r²SCAN gives NbK2O3F [I4mm, No. 107] a min. optical phonon freq. at Γ (imag. as negative) of 71.05 cm⁻¹, a direction-averaged optical dielectric constant of 3.451, a directionally averaged long-wavelength refractive index of 1.858 and a ne − no of -0.314.

PBEsol predicts that IrFrF6 [R-3, No. 148] has a min. optical phonon freq. at Γ (imag. as negative) of 43.49 cm⁻¹.

LDA predicts that Ag2PbS2 [P-3m1, No. 164] (constrained to the BaAg2S2 lattice) has a min. optical phonon freq. at Γ (imag. as negative) of -44.06 cm⁻¹.

PET-OMat-S+D3(BJ) (machine-learned potential) gives Ga2IBr [C2/m, No. 12] a min. optical phonon freq. at Γ (imag. as negative) of 15.75 cm⁻¹.

r²SCAN gives Pd3NiRu4Si4 [I-42m, No. 121] (remark: doubtful) a min. optical phonon freq. at Γ (imag. as negative) of 74.53 cm⁻¹.

HSE06 gives B2 AlCo [Pm-3m, No. 221] (+1.2% shear, axes [110] and [001]) a min. optical phonon freq. at Γ (imag. as negative) of 332.5 cm⁻¹.

MACE-MPA-0 (machine-learned potential) gives CuMn2Y [R3m, No. 160] (constrained to the YMn2Zn lattice) a min. optical phonon freq. at Γ (imag. as negative) of 96.92 cm⁻¹.

HSE06 gives Zn2AuAgZr2 [P-6m2, No. 187] (external pressure of 2.5 GPa) a min. optical phonon freq. at Γ (imag. as negative) of 81.28 cm⁻¹.